Relaxed structures from a DFT study of P at the Σ27 (115)[1-10] symmetric tilt grain boundary in fcc Cu

They can include metastable forms and reference structures, such as a clean host or a free molecule. Learned potentials proposed many of the starting structures, and made any amorphous part.

A periodic cell (Cu215P), relaxed in r2SCAN with the first 30 atoms held:
216
Lattice="7.5851 0 0 0 13.1378 0 0 0 24.9664" pbc="T T T"
Cu 0 7.559 0.283
Cu 2.528 7.559 0.283
Cu 5.057 7.559 0.283
Cu 1.264 2.945 0.716
Cu 3.793 2.945 0.716
Cu 6.321 2.945 0.716
Cu 1.264 5.498 1.005
Cu 3.793 5.498 1.005
Cu 6.321 5.498 1.005
Cu 0 10.713 0.956
Cu 2.528 10.713 0.956
Cu 5.057 10.713 0.956
Cu 1.264 12.79 1.396
Cu 3.793 12.79 1.396
Cu 6.321 12.79 1.396
Cu 1.264 6.221 23.57
Cu 3.793 6.221 23.57
Cu 6.321 6.221 23.57
Cu 0 4.144 24.01
Cu 2.528 4.144 24.01
Cu 5.057 4.144 24.01
Cu 1.264 12.067 23.961
Cu 3.793 12.067 23.961
Cu 6.321 12.067 23.961
Cu 1.264 9.514 24.25
Cu 3.793 9.514 24.25
Cu 6.321 9.514 24.25
Cu 0 0.99 24.683
Cu 2.528 0.99 24.683
Cu 5.057 0.99 24.683
Cu 1.262 8.715 2.035
Cu 3.79 8.714 2.035
Cu 6.319 8.714 2.035
Cu 0.003 1.589 2.286
Cu 2.532 1.589 2.285
Cu 5.06 1.589 2.285
Cu 2.526 4.087 2.635
Cu 5.055 4.087 2.634
Cu 7.583 4.088 2.635
Cu 2.522 6.676 3.01
Cu 5.05 6.677 3.01
Cu 7.579 6.677 3.009
Cu 1.263 10.963 3.085
Cu 3.791 10.964 3.085
Cu 6.32 10.964 3.084
Cu 1.267 0.119 3.809
Cu 3.797 0.122 3.81
Cu 6.322 0.122 3.81
Cu 1.262 2.534 4.229
Cu 3.791 2.534 4.229
Cu 6.316 2.535 4.229
Cu 2.523 9.133 4.177
Cu 5.051 9.135 4.176
Cu 7.578 9.134 4.177
Cu 1.257 4.972 4.605
Cu 3.786 4.974 4.605
Cu 6.312 4.974 4.605
Cu 1.251 7.332 5.247
Cu 3.781 7.332 5.248
Cu 6.306 7.333 5.248
Cu 2.527 11.611 5.155
Cu 5.054 11.613 5.154
Cu 7.581 11.611 5.155
Cu 2.524 0.887 5.799
Cu 5.051 0.891 5.806
Cu 7.58 0.887 5.798
Cu 2.522 3.279 6.228
Cu 5.046 3.28 6.236
Cu 7.571 3.28 6.226
Cu 1.254 9.85 6.249
Cu 3.785 9.848 6.25
Cu 6.309 9.848 6.25
Cu 2.514 5.671 6.669
Cu 5.04 5.664 6.682
Cu 7.567 5.671 6.669
Cu 1.256 12.354 7.231
Cu 3.783 12.356 7.231
Cu 6.314 12.355 7.229
Cu 2.512 8.084 7.332
Cu 5.039 8.074 7.34
Cu 7.567 8.085 7.332
Cu 1.251 1.582 7.845
Cu 3.774 1.581 7.856
Cu 6.312 1.581 7.856
Cu 1.245 4.034 8.209
Cu 3.768 4.022 8.242
Cu 6.309 4.022 8.242
Cu 2.516 10.563 8.329
Cu 5.042 10.561 8.328
Cu 7.569 10.565 8.33
Cu 1.242 6.44 8.676
Cu 3.759 6.43 8.684
Cu 6.312 6.431 8.684
Cu 1.244 8.736 9.411
Cu 3.774 8.727 9.418
Cu 6.3 8.728 9.418
Cu 5.041 13 9.443
Cu 2.511 13.008 9.458
Cu 7.572 13.008 9.459
Cu 2.51 2.443 9.81
Cu 5.038 2.45 9.805
Cu 7.568 2.441 9.811
Cu 2.488 4.956 10.212
Cu 5.035 4.974 10.18
Cu 7.582 4.955 10.209
Cu 1.248 10.986 10.474
Cu 3.777 10.982 10.477
Cu 6.302 10.985 10.476
Cu 1.248 6.927 11.104
Cu 3.772 6.898 11.109
Cu 6.31 6.898 11.109
Cu 3.795 1.018 11.44
Cu 6.285 1.01 11.435
Cu 1.246 1.039 11.467
Cu 2.51 8.985 11.548
Cu 7.564 8.988 11.547
Cu 5.038 8.972 11.553
P 1.246 3.501 11.651
Cu 3.79 3.566 11.7
Cu 6.278 3.563 11.698
Cu 2.509 12.149 12.232
Cu 5.038 12.13 12.241
Cu 7.572 12.148 12.231
Cu 7.584 5.482 12.75
Cu 2.5 5.491 12.756
Cu 5.043 5.508 12.753
Cu 1.242 10.176 13.217
Cu 3.769 10.174 13.218
Cu 6.302 10.178 13.218
Cu 0.002 2.568 13.445
Cu 2.487 2.567 13.447
Cu 5.037 2.532 13.474
Cu 1.25 7.581 13.516
Cu 3.774 7.579 13.513
Cu 6.313 7.58 13.512
Cu 1.249 0.424 13.878
Cu 3.768 0.433 13.857
Cu 6.315 0.435 13.855
Cu 3.779 4.513 14.606
Cu 6.307 4.515 14.607
Cu 1.249 4.551 14.674
Cu 5.035 11.598 14.746
Cu 2.506 11.589 14.753
Cu 7.564 11.59 14.752
Cu 2.513 9.069 15.119
Cu 5.042 9.064 15.113
Cu 7.571 9.07 15.119
Cu 1.245 2.218 15.586
Cu 3.76 2.217 15.567
Cu 6.314 2.217 15.565
Cu 2.523 6.53 15.552
Cu 5.045 6.518 15.551
Cu 7.568 6.53 15.555
Cu 1.241 13.046 16.289
Cu 3.77 13.049 16.279
Cu 6.298 13.049 16.279
Cu 2.523 4.009 16.73
Cu 5.045 4.011 16.717
Cu 7.566 4.009 16.731
Cu 1.25 10.636 16.706
Cu 3.78 10.637 16.702
Cu 6.304 10.636 16.702
Cu 1.255 8.212 17.108
Cu 3.783 8.21 17.106
Cu 6.311 8.21 17.107
Cu 5.04 1.542 17.636
Cu 2.513 1.533 17.654
Cu 7.567 1.534 17.654
Cu 1.258 5.84 17.738
Cu 3.788 5.839 17.742
Cu 6.314 5.839 17.742
Cu 2.516 12.261 18.286
Cu 5.043 12.265 18.284
Cu 7.568 12.262 18.286
Cu 2.523 9.881 18.72
Cu 5.05 9.884 18.72
Cu 7.578 9.882 18.721
Cu 1.256 3.279 18.769
Cu 3.786 3.281 18.77
Cu 6.311 3.28 18.77
Cu 2.527 7.496 19.163
Cu 5.055 7.497 19.162
Cu 7.584 7.496 19.164
Cu 1.252 0.771 19.733
Cu 3.783 0.775 19.729
Cu 6.306 0.776 19.729
Cu 0 5.07 19.804
Cu 2.528 5.07 19.804
Cu 5.057 5.072 19.805
Cu 1.258 11.554 20.356
Cu 3.787 11.555 20.357
Cu 6.314 11.557 20.357
Cu 1.265 9.121 20.729
Cu 3.793 9.122 20.729
Cu 6.32 9.123 20.729
Cu 2.523 2.565 20.819
Cu 5.052 2.566 20.819
Cu 7.581 2.565 20.818
Cu 1.271 6.707 21.151
Cu 3.799 6.707 21.151
Cu 6.328 6.707 21.151
Cu 1.265 4.409 21.878
Cu 3.793 4.41 21.877
Cu 6.322 4.41 21.877
Cu 2.521 0.111 21.965
Cu 5.05 0.109 21.965
Cu 7.578 0.109 21.964
Cu 2.527 10.662 22.329
Cu 5.055 10.661 22.33
Cu 7.584 10.662 22.328
Cu 0.005 8.164 22.677
Cu 2.534 8.164 22.677
Cu 5.062 8.164 22.677
Cu 1.262 2.153 22.944
Cu 3.79 2.152 22.943
Cu 6.318 2.151 22.942

A periodic cell (Cu215P), relaxed in r2SCAN with the first 30 atoms held:
216
Lattice="7.5851 0 0 0 13.1378 0 0 0 24.9664" pbc="T T T"
Cu 0 7.559 0.283
Cu 2.528 7.559 0.283
Cu 5.057 7.559 0.283
Cu 1.264 2.945 0.716
Cu 3.793 2.945 0.716
Cu 6.321 2.945 0.716
Cu 1.264 5.498 1.005
Cu 3.793 5.498 1.005
Cu 6.321 5.498 1.005
Cu 0 10.713 0.956
Cu 2.528 10.713 0.956
Cu 5.057 10.713 0.956
Cu 1.264 12.79 1.396
Cu 3.793 12.79 1.396
Cu 6.321 12.79 1.396
Cu 1.264 6.221 23.57
Cu 3.793 6.221 23.57
Cu 6.321 6.221 23.57
Cu 0 4.144 24.01
Cu 2.528 4.144 24.01
Cu 5.057 4.144 24.01
Cu 1.264 12.067 23.961
Cu 3.793 12.067 23.961
Cu 6.321 12.067 23.961
Cu 1.264 9.514 24.25
Cu 3.793 9.514 24.25
Cu 6.321 9.514 24.25
Cu 0 0.99 24.683
Cu 2.528 0.99 24.683
Cu 5.057 0.99 24.683
Cu 1.262 8.719 2.037
Cu 3.79 8.717 2.038
Cu 6.319 8.717 2.038
Cu 0.003 1.591 2.289
Cu 2.533 1.591 2.289
Cu 5.061 1.591 2.29
Cu 2.526 4.087 2.633
Cu 5.055 4.089 2.636
Cu 7.584 4.088 2.634
Cu 2.524 6.677 3.003
Cu 5.052 6.676 3.005
Cu 7.581 6.677 3.004
Cu 1.264 10.973 3.089
Cu 3.792 10.971 3.09
Cu 6.322 10.972 3.09
Cu 1.267 0.131 3.818
Cu 3.796 0.13 3.818
Cu 6.324 0.131 3.819
Cu 1.262 2.541 4.235
Cu 3.791 2.54 4.239
Cu 6.318 2.542 4.239
Cu 2.524 9.142 4.179
Cu 5.052 9.141 4.178
Cu 7.58 9.142 4.178
Cu 1.26 4.976 4.606
Cu 3.783 4.973 4.603
Cu 6.32 4.974 4.603
Cu 1.254 7.335 5.235
Cu 3.779 7.332 5.234
Cu 6.313 7.332 5.234
Cu 2.525 11.629 5.165
Cu 5.054 11.627 5.164
Cu 7.583 11.629 5.165
Cu 2.523 0.905 5.816
Cu 5.052 0.899 5.819
Cu 7.581 0.905 5.817
Cu 2.517 3.288 6.243
Cu 7.576 3.289 6.244
Cu 1.254 9.863 6.242
Cu 3.781 9.864 6.246
Cu 6.314 9.864 6.247
Cu 5.047 3.281 6.251
Cu 2.511 5.675 6.679
Cu 5.044 5.663 6.652
Cu 7.578 5.677 6.678
Cu 1.256 12.376 7.249
Cu 3.779 12.377 7.246
Cu 6.319 12.378 7.246
Cu 2.51 8.091 7.321
Cu 5.041 8.089 7.3
Cu 7.574 8.091 7.32
Cu 1.252 1.6 7.881
Cu 3.781 1.596 7.886
Cu 6.309 1.596 7.886
Cu 1.248 4.039 8.251
Cu 3.771 4.036 8.252
Cu 6.308 4.035 8.253
Cu 2.51 10.569 8.326
Cu 5.044 10.592 8.313
Cu 7.578 10.571 8.326
Cu 3.792 6.446 8.647
Cu 6.286 6.445 8.646
Cu 1.246 6.456 8.693
Cu 1.243 8.734 9.423
Cu 3.791 8.749 9.38
Cu 6.287 8.75 9.378
Cu 2.513 13.033 9.48
Cu 5.039 13.019 9.49
Cu 7.569 13.036 9.482
Cu 2.509 2.494 9.848
Cu 5.039 2.482 9.85
Cu 7.568 2.495 9.849
Cu 2.503 4.997 10.203
Cu 5.032 4.98 10.193
Cu 7.566 4.995 10.203
Cu 1.247 10.989 10.468
Cu 3.767 10.977 10.465
Cu 6.311 10.98 10.464
P 1.242 6.918 11.125
Cu 3.784 6.922 11.083
Cu 6.283 6.922 11.081
Cu 1.247 1.055 11.465
Cu 3.775 1.076 11.477
Cu 6.303 1.079 11.478
Cu 2.507 8.967 11.539
Cu 5.035 8.997 11.526
Cu 7.559 8.964 11.54
Cu 1.238 3.582 11.761
Cu 3.763 3.625 11.767
Cu 6.299 3.626 11.766
Cu 2.513 12.156 12.207
Cu 5.04 12.156 12.199
Cu 7.564 12.159 12.205
Cu 7.568 5.594 12.748
Cu 2.502 5.595 12.751
Cu 5.035 5.577 12.764
Cu 1.239 10.209 13.194
Cu 3.765 10.196 13.194
Cu 6.301 10.195 13.195
Cu 5.03 2.439 13.443
Cu 2.504 2.441 13.451
Cu 7.558 2.441 13.45
Cu 1.244 7.644 13.5
Cu 3.79 7.643 13.513
Cu 6.286 7.645 13.51
Cu 1.244 0.364 13.877
Cu 3.772 0.363 13.877
Cu 6.301 0.364 13.878
Cu 1.243 4.437 14.518
Cu 3.764 4.44 14.514
Cu 6.309 4.441 14.513
Cu 2.503 11.562 14.77
Cu 5.03 11.559 14.763
Cu 7.559 11.562 14.771
Cu 2.508 9.063 15.114
Cu 5.038 9.073 15.127
Cu 7.568 9.062 15.114
Cu 2.512 6.474 15.491
Cu 5.042 6.475 15.498
Cu 7.569 6.474 15.49
Cu 1.24 2.176 15.578
Cu 3.769 2.18 15.576
Cu 6.295 2.18 15.576
Cu 1.239 13.018 16.302
Cu 3.769 13.021 16.299
Cu 6.293 13.02 16.299
Cu 5.04 4.015 16.649
Cu 2.51 4.009 16.658
Cu 7.57 4.009 16.66
Cu 1.246 10.61 16.72
Cu 3.773 10.613 16.718
Cu 6.305 10.611 16.719
Cu 1.252 8.175 17.087
Cu 3.779 8.178 17.088
Cu 6.31 8.176 17.088
Cu 2.51 1.519 17.651
Cu 5.037 1.522 17.652
Cu 7.565 1.519 17.652
Cu 1.256 5.815 17.719
Cu 3.783 5.817 17.719
Cu 6.313 5.816 17.719
Cu 2.513 12.245 18.3
Cu 5.04 12.244 18.298
Cu 7.569 12.245 18.3
Cu 1.254 3.287 18.726
Cu 3.782 3.292 18.721
Cu 6.309 3.292 18.722
Cu 2.518 9.86 18.723
Cu 5.046 9.861 18.723
Cu 7.575 9.86 18.724
Cu 2.524 7.475 19.151
Cu 5.052 7.477 19.151
Cu 7.58 7.475 19.151
Cu 1.251 0.767 19.733
Cu 3.781 0.766 19.732
Cu 6.306 0.767 19.731
Cu 2.525 5.059 19.8
Cu 5.054 5.061 19.797
Cu 7.583 5.059 19.798
Cu 1.256 11.545 20.363
Cu 3.785 11.546 20.364
Cu 6.312 11.546 20.363
Cu 1.261 9.11 20.728
Cu 3.789 9.11 20.728
Cu 6.317 9.111 20.728
Cu 2.524 2.573 20.792
Cu 5.051 2.575 20.791
Cu 7.578 2.573 20.792
Cu 1.268 6.699 21.148
Cu 3.796 6.7 21.147
Cu 6.325 6.699 21.147
Cu 1.264 4.403 21.878
Cu 3.793 4.406 21.877
Cu 6.32 4.405 21.877
Cu 2.522 0.107 21.963
Cu 5.05 0.108 21.963
Cu 7.577 0.108 21.963
Cu 2.526 10.656 22.331
Cu 5.054 10.656 22.331
Cu 7.582 10.656 22.331
Cu 0.003 8.16 22.677
Cu 2.532 8.16 22.677
Cu 5.06 8.16 22.676
Cu 1.261 2.147 22.928
Cu 3.79 2.15 22.931
Cu 6.317 2.149 22.93

A periodic cell (Cu215P), relaxed in r2SCAN with the first 30 atoms held:
216
Lattice="7.5851 0 0 0 13.1378 0 0 0 24.9664" pbc="T T T"
Cu 0 7.559 0.283
Cu 2.528 7.559 0.283
Cu 5.057 7.559 0.283
Cu 1.264 2.945 0.716
Cu 3.793 2.945 0.716
Cu 6.321 2.945 0.716
Cu 1.264 5.498 1.005
Cu 3.793 5.498 1.005
Cu 6.321 5.498 1.005
Cu 0 10.713 0.956
Cu 2.528 10.713 0.956
Cu 5.057 10.713 0.956
Cu 1.264 12.79 1.396
Cu 3.793 12.79 1.396
Cu 6.321 12.79 1.396
Cu 1.264 6.221 23.57
Cu 3.793 6.221 23.57
Cu 6.321 6.221 23.57
Cu 0 4.144 24.01
Cu 2.528 4.144 24.01
Cu 5.057 4.144 24.01
Cu 1.264 12.067 23.961
Cu 3.793 12.067 23.961
Cu 6.321 12.067 23.961
Cu 1.264 9.514 24.25
Cu 3.793 9.514 24.25
Cu 6.321 9.514 24.25
Cu 0 0.99 24.683
Cu 2.528 0.99 24.683
Cu 5.057 0.99 24.683
Cu 1.263 8.72 2.03
Cu 3.792 8.719 2.029
Cu 6.318 8.719 2.03
Cu 0.002 1.592 2.289
Cu 2.531 1.592 2.288
Cu 5.059 1.593 2.289
Cu 2.526 4.089 2.634
Cu 5.055 4.09 2.634
Cu 7.583 4.089 2.634
Cu 2.524 6.678 3.005
Cu 5.052 6.679 3.008
Cu 7.581 6.679 3.005
Cu 1.262 10.973 3.094
Cu 3.789 10.973 3.091
Cu 6.32 10.973 3.091
Cu 1.264 0.135 3.819
Cu 3.793 0.134 3.818
Cu 6.32 0.134 3.818
Cu 1.26 2.545 4.237
Cu 3.788 2.542 4.239
Cu 6.317 2.541 4.239
Cu 2.527 9.133 4.16
Cu 5.051 9.137 4.167
Cu 7.576 9.132 4.158
Cu 1.258 4.98 4.605
Cu 3.783 4.976 4.602
Cu 6.317 4.975 4.603
Cu 1.252 7.34 5.242
Cu 3.779 7.335 5.242
Cu 6.312 7.335 5.241
Cu 2.528 11.639 5.167
Cu 5.053 11.631 5.163
Cu 7.578 11.64 5.166
Cu 2.521 0.907 5.821
Cu 5.05 0.894 5.825
Cu 7.579 0.908 5.82
Cu 2.515 3.294 6.244
Cu 5.046 3.281 6.246
Cu 7.575 3.294 6.245
Cu 1.253 9.866 6.19
Cu 3.781 9.861 6.23
Cu 6.313 9.862 6.23
Cu 2.51 5.683 6.676
Cu 5.042 5.666 6.657
Cu 7.572 5.681 6.678
Cu 2.517 8.101 7.314
Cu 5.041 8.09 7.316
Cu 7.564 8.101 7.315
Cu 1.256 12.383 7.26
Cu 3.776 12.367 7.257
Cu 6.323 12.367 7.258
Cu 1.25 1.624 7.88
Cu 3.776 1.594 7.886
Cu 6.309 1.594 7.886
Cu 3.773 4.028 8.248
Cu 6.304 4.027 8.248
Cu 1.245 4.075 8.252
Cu 2.51 10.55 8.318
Cu 7.579 10.548 8.32
Cu 5.045 10.569 8.308
Cu 3.79 6.43 8.661
Cu 6.281 6.427 8.661
Cu 1.243 6.513 8.689
Cu 3.784 8.731 9.399
Cu 6.294 8.73 9.398
P 1.252 8.777 9.412
Cu 2.514 13.036 9.482
Cu 5.044 13.044 9.479
Cu 7.575 13.037 9.483
Cu 2.51 2.492 9.851
Cu 5.04 2.486 9.851
Cu 7.57 2.494 9.85
Cu 2.503 4.994 10.197
Cu 5.033 4.972 10.199
Cu 7.565 4.994 10.196
Cu 1.251 10.997 10.452
Cu 3.794 11.013 10.455
Cu 6.29 11.01 10.457
Cu 1.244 6.945 11.097
Cu 3.789 6.906 11.103
Cu 6.283 6.905 11.101
Cu 1.25 1.086 11.48
Cu 3.778 1.083 11.481
Cu 6.307 1.085 11.482
Cu 2.516 9.005 11.515
Cu 5.037 8.996 11.53
Cu 7.558 9.008 11.514
Cu 1.241 3.635 11.768
Cu 3.767 3.633 11.77
Cu 6.3 3.634 11.771
Cu 2.51 12.161 12.197
Cu 5.042 12.168 12.214
Cu 7.573 12.161 12.197
Cu 2.506 5.592 12.77
Cu 5.038 5.577 12.792
Cu 7.569 5.593 12.768
Cu 1.242 10.201 13.198
Cu 3.767 10.203 13.192
Cu 6.304 10.204 13.191
Cu 2.504 2.451 13.45
Cu 7.563 2.45 13.45
Cu 5.033 2.449 13.451
Cu 1.25 7.651 13.499
Cu 3.775 7.654 13.486
Cu 6.311 7.657 13.483
Cu 1.246 0.368 13.878
Cu 3.769 0.369 13.879
Cu 6.308 0.368 13.88
Cu 1.246 4.441 14.533
Cu 3.767 4.437 14.535
Cu 6.311 4.438 14.537
Cu 2.504 11.563 14.769
Cu 5.032 11.562 14.762
Cu 7.561 11.562 14.769
Cu 2.515 9.068 15.119
Cu 5.043 9.068 15.113
Cu 7.57 9.069 15.119
Cu 2.516 6.48 15.494
Cu 5.045 6.484 15.48
Cu 7.572 6.48 15.496
Cu 1.244 2.178 15.579
Cu 3.772 2.177 15.579
Cu 6.299 2.176 15.578
Cu 1.238 13.02 16.301
Cu 3.768 13.02 16.3
Cu 6.292 13.02 16.301
Cu 2.513 4.004 16.67
Cu 5.042 4.007 16.664
Cu 7.571 4.004 16.67
Cu 1.248 10.613 16.719
Cu 3.778 10.614 16.718
Cu 6.303 10.614 16.719
Cu 1.255 8.177 17.086
Cu 3.785 8.18 17.086
Cu 6.311 8.179 17.085
Cu 2.51 1.518 17.654
Cu 5.037 1.52 17.655
Cu 7.565 1.519 17.654
Cu 1.257 5.816 17.719
Cu 3.786 5.819 17.716
Cu 6.312 5.818 17.716
Cu 2.512 12.245 18.299
Cu 5.04 12.246 18.302
Cu 7.567 12.245 18.3
Cu 1.254 3.284 18.733
Cu 3.782 3.287 18.73
Cu 6.31 3.288 18.73
Cu 2.52 9.861 18.723
Cu 5.048 9.862 18.725
Cu 7.576 9.861 18.723
Cu 2.526 7.476 19.149
Cu 5.055 7.476 19.15
Cu 7.582 7.475 19.149
Cu 1.25 0.766 19.735
Cu 3.778 0.767 19.735
Cu 6.307 0.767 19.735
Cu 2.527 5.059 19.797
Cu 5.055 5.06 19.797
Cu 7.583 5.059 19.798
Cu 1.255 11.545 20.363
Cu 3.783 11.545 20.364
Cu 6.312 11.545 20.364
Cu 1.262 9.109 20.727
Cu 3.79 9.11 20.729
Cu 6.318 9.11 20.729
Cu 2.522 2.572 20.797
Cu 5.05 2.574 20.795
Cu 7.577 2.573 20.796
Cu 1.27 6.699 21.146
Cu 3.798 6.7 21.146
Cu 6.326 6.699 21.147
Cu 1.263 4.405 21.877
Cu 3.792 4.406 21.877
Cu 6.319 4.406 21.877
Cu 2.521 0.107 21.965
Cu 5.05 0.107 21.963
Cu 7.578 0.107 21.965
Cu 2.525 10.656 22.332
Cu 5.054 10.656 22.331
Cu 7.582 10.656 22.331
Cu 0.004 8.159 22.677
Cu 2.533 8.16 22.677
Cu 5.061 8.159 22.677
Cu 1.261 2.148 22.931
Cu 3.79 2.149 22.932
Cu 6.317 2.149 22.932

A periodic cell (Cu215P), relaxed in r2SCAN with the first 30 atoms held:
216
Lattice="7.5851 0 0 0 13.1378 0 0 0 24.9664" pbc="T T T"
Cu 0 7.559 0.283
Cu 2.528 7.559 0.283
Cu 5.057 7.559 0.283
Cu 1.264 2.945 0.716
Cu 3.793 2.945 0.716
Cu 6.321 2.945 0.716
Cu 1.264 5.498 1.005
Cu 3.793 5.498 1.005
Cu 6.321 5.498 1.005
Cu 0 10.713 0.956
Cu 2.528 10.713 0.956
Cu 5.057 10.713 0.956
Cu 1.264 12.79 1.396
Cu 3.793 12.79 1.396
Cu 6.321 12.79 1.396
Cu 1.264 6.221 23.57
Cu 3.793 6.221 23.57
Cu 6.321 6.221 23.57
Cu 0 4.144 24.01
Cu 2.528 4.144 24.01
Cu 5.057 4.144 24.01
Cu 1.264 12.067 23.961
Cu 3.793 12.067 23.961
Cu 6.321 12.067 23.961
Cu 1.264 9.514 24.25
Cu 3.793 9.514 24.25
Cu 6.321 9.514 24.25
Cu 0 0.99 24.683
Cu 2.528 0.99 24.683
Cu 5.057 0.99 24.683
Cu 1.262 8.72 2.031
Cu 3.79 8.719 2.031
Cu 6.319 8.72 2.031
Cu 0.002 1.593 2.288
Cu 2.532 1.592 2.289
Cu 5.06 1.592 2.288
Cu 2.526 4.091 2.634
Cu 5.056 4.092 2.635
Cu 7.584 4.092 2.636
Cu 2.524 6.68 3.003
Cu 5.051 6.682 3.005
Cu 7.58 6.68 3.003
Cu 1.262 10.974 3.09
Cu 3.791 10.974 3.089
Cu 6.321 10.974 3.089
Cu 1.264 0.134 3.816
Cu 3.794 0.134 3.817
Cu 6.323 0.133 3.817
Cu 1.262 2.547 4.235
Cu 3.79 2.55 4.235
Cu 6.317 2.547 4.235
Cu 2.523 9.139 4.165
Cu 5.051 9.139 4.165
Cu 7.58 9.138 4.167
Cu 1.26 4.981 4.605
Cu 3.787 4.983 4.604
Cu 6.315 4.981 4.606
Cu 1.255 7.337 5.235
Cu 3.781 7.341 5.244
Cu 6.309 7.337 5.235
Cu 2.524 11.632 5.162
Cu 5.052 11.631 5.162
Cu 7.581 11.633 5.167
Cu 2.523 0.915 5.808
Cu 5.051 0.915 5.807
Cu 7.579 0.916 5.809
Cu 2.518 3.298 6.245
Cu 5.045 3.297 6.246
Cu 7.574 3.3 6.242
Cu 1.256 9.858 6.228
Cu 3.782 9.856 6.229
Cu 6.309 9.857 6.226
Cu 2.515 5.681 6.673
Cu 5.044 5.68 6.673
Cu 7.573 5.683 6.675
Cu 1.258 12.398 7.236
Cu 3.784 12.39 7.233
Cu 6.308 12.398 7.234
Cu 2.508 8.096 7.322
Cu 5.046 8.097 7.321
Cu 7.569 8.094 7.312
Cu 1.25 1.616 7.873
Cu 3.779 1.607 7.877
Cu 6.308 1.617 7.872
Cu 3.775 4.047 8.257
Cu 1.245 4.051 8.251
Cu 6.305 4.051 8.251
Cu 2.515 10.587 8.293
Cu 5.042 10.586 8.293
Cu 7.569 10.596 8.276
Cu 1.245 6.464 8.679
Cu 3.772 6.457 8.669
Cu 6.301 6.463 8.677
Cu 1.242 8.769 9.388
Cu 3.773 8.755 9.381
Cu 6.305 8.768 9.389
Cu 2.511 13.045 9.467
Cu 5.044 13.048 9.47
Cu 7.57 13.057 9.464
Cu 2.51 2.492 9.841
Cu 5.04 2.496 9.84
Cu 7.567 2.495 9.84
Cu 2.495 5.006 10.205
Cu 5.043 5.008 10.205
Cu 7.562 5.003 10.205
Cu 1.242 11.03 10.428
Cu 3.776 11.017 10.435
Cu 6.311 11.028 10.431
Cu 3.771 6.931 11.088
Cu 1.229 6.963 11.133
Cu 6.314 6.962 11.13
Cu 1.254 1.073 11.466
Cu 3.777 1.069 11.471
Cu 6.299 1.075 11.469
Cu 2.529 9.014 11.508
Cu 5.014 9.014 11.507
P 7.564 9.018 11.451
Cu 1.24 3.608 11.748
Cu 3.768 3.616 11.747
Cu 6.294 3.611 11.748
Cu 2.508 12.144 12.207
Cu 5.043 12.142 12.209
Cu 7.569 12.193 12.21
Cu 7.565 5.534 12.759
Cu 2.511 5.558 12.752
Cu 5.034 5.559 12.752
Cu 1.211 10.135 13.162
Cu 6.328 10.132 13.164
Cu 3.77 10.182 13.202
Cu 2.505 2.454 13.445
Cu 5.031 2.455 13.445
Cu 7.56 2.46 13.448
Cu 3.778 7.629 13.49
Cu 1.254 7.552 13.588
Cu 6.301 7.552 13.585
Cu 1.248 0.373 13.875
Cu 3.775 0.365 13.869
Cu 6.301 0.374 13.877
Cu 1.248 4.445 14.541
Cu 3.773 4.437 14.532
Cu 6.298 4.445 14.541
Cu 2.487 11.541 14.736
Cu 5.049 11.539 14.737
Cu 7.559 11.547 14.747
Cu 2.51 9.053 15.118
Cu 5.044 9.054 15.118
Cu 7.57 9.052 15.148
Cu 2.523 6.463 15.532
Cu 5.034 6.464 15.531
Cu 1.242 2.176 15.575
Cu 3.769 2.172 15.573
Cu 6.297 2.176 15.575
Cu 7.571 6.456 15.554
Cu 1.238 13.013 16.287
Cu 3.765 13.001 16.276
Cu 6.293 13.011 16.288
Cu 2.512 4.001 16.671
Cu 5.04 4 16.672
Cu 7.569 3.999 16.674
Cu 1.249 10.611 16.715
Cu 3.775 10.605 16.703
Cu 6.302 10.61 16.716
Cu 1.259 8.173 17.104
Cu 3.783 8.175 17.095
Cu 6.305 8.173 17.104
Cu 2.512 1.51 17.644
Cu 5.034 1.511 17.643
Cu 7.566 1.512 17.646
Cu 1.257 5.806 17.74
Cu 3.785 5.809 17.738
Cu 6.311 5.805 17.74
Cu 2.513 12.242 18.29
Cu 5.037 12.242 18.29
Cu 7.568 12.242 18.291
Cu 1.256 3.273 18.735
Cu 3.782 3.278 18.734
Cu 6.309 3.275 18.735
Cu 2.521 9.86 18.721
Cu 5.045 9.86 18.722
Cu 7.576 9.857 18.72
Cu 2.527 7.473 19.16
Cu 5.051 7.473 19.16
Cu 7.582 7.471 19.158
Cu 1.251 0.762 19.727
Cu 3.779 0.763 19.729
Cu 6.307 0.762 19.727
Cu 5.055 5.05 19.809
Cu 7.584 5.047 19.806
Cu 2.526 5.05 19.808
Cu 1.255 11.542 20.357
Cu 3.783 11.543 20.359
Cu 6.311 11.543 20.357
Cu 1.262 9.109 20.728
Cu 3.79 9.109 20.729
Cu 6.318 9.109 20.728
Cu 2.522 2.564 20.799
Cu 5.05 2.565 20.798
Cu 7.579 2.563 20.799
Cu 1.269 6.695 21.15
Cu 3.798 6.695 21.152
Cu 6.326 6.694 21.15
Cu 1.264 4.4 21.88
Cu 3.792 4.4 21.881
Cu 6.321 4.399 21.88
Cu 2.522 0.105 21.961
Cu 5.05 0.105 21.96
Cu 7.578 0.104 21.961
Cu 2.525 10.657 22.33
Cu 5.053 10.657 22.33
Cu 7.582 10.656 22.329
Cu 0.004 8.16 22.676
Cu 2.532 8.16 22.677
Cu 5.061 8.159 22.677
Cu 1.262 2.145 22.933
Cu 3.79 2.145 22.934
Cu 6.318 2.145 22.933
